First-principles data

gaseous Fe(CO)3(SMe2), name: tricarbonyl(dimethyl sulfide)iron / ωB97M-V//ωB97X-D3(BJ) (remark: a ground state's spin is unsure) / multiplicity of the most stable spin state: 3
gaseous SiH(CF3), name: hydrido(trifluoromethyl)silicon / ωB97M-V//ωB97X-D3(BJ) / multiplicity of the most stable spin state: 1
gaseous NiF(dmap)⁺, cation of: (1-dimethylamino-2-propoxo)fluoronickel / ωB97M-V//ωB97X-D3(BJ) / multiplicity of the most stable spin state: 2
gaseous FeCpH, name: (cyclopentadienyl)hydridoiron / ωB97M-V//ωB97X-D3(BJ) / multiplicity of the most stable spin state: 5
gaseous Rh(acac)2⁺, cation of: bis(acetylacetonato)rhodium / ωB97M-V//ωB97X-D3(BJ) (remark: a ground state's spin is unsure) / multiplicity of the most stable spin state: 1
gaseous GeFI2⁺, cation of: fluorodiiodogermyl radical / ωB97M-V//ωB97X-D3(BJ) / multiplicity of the most stable spin state: 1
gaseous BMe(NEt2)⁻, anion of: (diethylamido)(methyl)boron / ωB97M-V//ωB97X-D3(BJ) (remark: more diffuse functions might bind the anion more; the ion is at best metastable) / multiplicity of the most stable spin state: 1
gaseous MoCl3(NCMe)2, name: bis(acetonitrile)trichloromolybdenum / ωB97M-V//ωB97X-D3(BJ) / multiplicity of the most stable spin state: 4
gaseous W(NH2), name: amidotungsten / ωB97M-V//ωB97X-D3(BJ) (remark: a ground state's spin is unsure) / multiplicity of the most stable spin state: 4
gaseous SnH2Et⁻, anion of: ethyldihydridotin / ωB97M-V//ωB97X-D3(BJ) / multiplicity of the most stable spin state: 1
gaseous Sn(acac)2, acac: acetylacetonato / ωB97M-V//PBE0-D3(BJ) / multiplicity (2S + 1) of the ground state: 1
gaseous CoCp(cod), cod: 1,5-cyclooctadiene / ωB97M-V//PBE0-D3(BJ) / multiplicity (2S + 1) of the ground state: 1
gaseous Mo(CH3CH(CH3)O)Cl4 / ωB97M-V//ωB97X-D3(BJ) / lowest-energy spin multiplicity: 2
gaseous TaMe3 / ωB97M-V//PBE0-D3(BJ) (remark: spin-contaminated; a ground state's spin is unsure) / multiplicity (2S + 1) of the ground state: 1
gaseous SiCpCl2⁺, cation of: dichloro(cyclopentadienyl)silicon / ωB97M-V//ωB97X-D3(BJ) / multiplicity of the most stable spin state: 1
gaseous Co(CO)3⁻, anion of: tricarbonylcobalt / ωB97M-V//ωB97X-D3(BJ) / multiplicity of the most stable spin state: 1
gaseous TaBr2 / ωB97M-V//PBE0-D3(BJ) (remark: a ground state's spin is unsure) / multiplicity (2S + 1) of the ground state: 4
gaseous CuH(acac), acac: acetylacetonate / ωB97M-V//ωB97X-D3(BJ) / lowest-energy spin multiplicity: 2
gaseous WO2(OH)⁺, cation of: hydroxodioxotungsten / ωB97M-V//ωB97X-D3(BJ) / multiplicity of the most stable spin state: 1
gaseous RuHF3⁻, anion of: trifluorohydridoruthenium / ωB97M-V//ωB97X-D3(BJ) / multiplicity of the most stable spin state: 4
gaseous HfCp2Cl⁻, anion of: chlorobis(cyclopentadienyl)hafnium / ωB97M-V//ωB97X-D3(BJ) / multiplicity of the most stable spin state: 1
gaseous Ga(OEt) / ωB97M-V//PBE0-D3(BJ) / multiplicity (2S + 1) of the ground state: 1
gaseous RuH4⁺, rearranged, cation of: ruthenium tetrahydride / ωB97M-V//ωB97X-D3(BJ) / multiplicity of the most stable spin state: 2
gaseous Ta(OH), name: hydroxotantalum / ωB97M-V//ωB97X-D3(BJ) / multiplicity of the most stable spin state: 3